Computed values

We ran r2SCAN+rVV10 on CsSc12In11Ta4Se36 (C2/m) and found that its magnetization M is 0.0 μB/atom. When CsBaMnCrN4 (Pbcm) is calculated with DFT (r2SCAN), the crystal density is 5.15 g cm⁻³, the ΔE vs. competing phases is 13 meV/atom and the cohesive energy per atom is 4.27 eV per atom.